Simulation summary

| Compound | Symmetry | System | Functional | Remark | Result |
|---|---|---|---|---|---|
| ordered Hf0.5Zr0.5O2 | No. 7 | Al_{Hf}-La_{Zr} pair, polar orthorhombic phase, Hf and Zr in alternate (001) planes, charge -1, spin 1/2, about C1 symmetry, nucleus: O with 2 Zr at 2.04 to 2.17 Å and 1 Hf at 2.13 Å, 4.57 Å from the atom with the most spin | r²SCAN on HSE06 geometries | this charge is never the stable one | quadrupole coupling eQVzz/h of ¹⁷O 1.08 MHz; net spin on the atom (in its Voronoi cell) 0.042 electrons |
| cubic yttrium oxide | - | Ca_{Y}-Hf_{Y} pair, charge -1, spin 1/2, on the Y site with 6 O at a mean 2.28 Å and the Y site with 6 O at a mean 2.28 Å, about C1 symmetry, nucleus: O with 4 Y at 2.22 to 2.28 Å, 4.15 Å from the atom with the most spin | r²SCAN on HSE06 geometries | - | quadrupole coupling eQVzz/h of ¹⁷O -0.94 MHz; net spin on the atom (in its Voronoi cell) 0.066 electrons |
| polar orthorhombic hafnium oxide | No. 29 | Si_{Hf}-O_{i} pair, charge +1, spin 1/2, about C1 symmetry, nucleus: O with 1 O at 1.31 Å and 2 Hf at 2.25 to 2.26 Å, 1.31 Å from the atom with the most spin | r²SCAN on HSE06 geometries | the electron may be partly the host's own | quadrupole coupling eQVzz/h of ¹⁷O -15.4 MHz; net spin on the atom (in its Voronoi cell) 0.276 electrons |
| bixbyite In2O3 | Ia-3 | C on O's site next to F on O's site, charge 0, spin 1/2, about C1 symmetry, nucleus: O with 4 In at 2.14 to 2.33 Å, 2.79 Å from the atom with the most spin | r²SCAN on HSE06 geometries | this charge is never the stable one | quadrupole coupling eQVzz/h of ¹⁷O 2.44 MHz; net spin on the atom (in its Voronoi cell) 0.099 electrons |
| wurtzite zinc oxide | No. 186 | Li_{Zn}-Mg_{Zn} pair, charge 0, spin 1/2, about Cs symmetry, nucleus: O with 4 Zn at 1.95 to 1.99 Å, 3.05 Å from the atom with the most spin, mean of 2 alike | r²SCAN on HSE06 geometries | - | quadrupole coupling eQVzz/h of ¹⁷O -0.73 MHz; net spin on the atom (in its Voronoi cell) 0.041 electrons |
| argutite (germanium dioxide) | - | Si_{Ge}-Va_{Ge} pair, charge -2, spin 1, about C1 symmetry, nucleus: O with 1 Si at 1.80 Å and 1 Ge at 1.93 Å, 4.16 Å from the atom with the most spin | PBEsol on HSE06 geometries | the sign means little, as η is near 1 | quadrupole coupling eQVzz/h of ¹⁷O -8.14 MHz |
| InGaZnO4 (IGZO) | No. 10 | Mn_{Ga}, Ga and Zn ordered in rows, charge -1, spin 5/2, about Cs symmetry, nucleus: O with 1 Ga at 1.84 Å, 2 Zn at 1.94 to 2.19 Å and 1 Mn at 2.07 Å, 2.07 Å from the atom with the most spin, mean of 2 alike | r²SCAN on HSE06 geometries | - | quadrupole coupling eQVzz/h of ¹⁷O -3.35 MHz; net spin on the atom (in its Voronoi cell) 0.073 electrons |
| HfSiO4 (hafnium silicate) | No. 141 | Fe_{Hf}, charge -1, spin 5/2, about D2d symmetry, nucleus: O with 1 Si at 1.62 Å, 1 Fe at 2.07 Å and 1 Hf at 2.23 Å, 2.07 Å from the atom with the most spin, mean of 4 alike | PBEsol on HSE06 geometries | the sign means little, as η is near 1 | quadrupole coupling eQVzz/h of ¹⁷O 2.91 MHz |
| alpha-alumina | - | C_{Al}-Zn_{Al} pair, charge +1, spin 1/2, about C1 symmetry, nucleus: O with 3 Al at 1.77 to 1.87 Å, 2.58 Å from the atom with the most spin | r²SCAN on HSE06 geometries | - | quadrupole coupling eQVzz/h of ¹⁷O 3.82 MHz; net spin on the atom (in its Voronoi cell) 0.054 electrons |
| monoclinic ZrO2 | P21/c | C on O's site next to C on O's site, charge +1, spin 1/2, on the O site with 3 Zr at a mean 2.09 Å and the O site with 3 Zr at a mean 2.09 Å, about C1 symmetry, nucleus: O with 4 Zr at 2.12 to 2.31 Å, 3.69 Å from the atom with the most spin | r²SCAN on HSE06 geometries | - | quadrupole coupling eQVzz/h of ¹⁷O 0.69 MHz; net spin on the atom (in its Voronoi cell) 0.018 electrons |
| cassiterite (tin dioxide) | - | Ca_{Sn}, charge +1, spin 3/2, about Cs symmetry, nucleus: O with 2 Sn at 2.13 to 2.14 Å and 1 Ca at 2.32 Å, with the most spin, mean of 3 alike | r²SCAN on HSE06 geometries | the ground state is unsure | quadrupole coupling eQVzz/h of ¹⁷O -11.0 MHz; net spin on the atom (in its Voronoi cell) 0.741 electrons |
| β-gallium oxide | No. 12 | Li_{Ga}-H_{i} pair, charge +1, spin 1, on the Ga site with 4 O at a mean 1.84 Å, about Cs symmetry, nucleus: O with 1 Li at 1.88 Å and 2 Ga at 1.89 to 2.00 Å, with the most spin, mean of 2 alike | r²SCAN on HSE06 geometries | - | quadrupole coupling eQVzz/h of ¹⁷O -10.4 MHz; net spin on the atom (in its Voronoi cell) 0.724 electrons |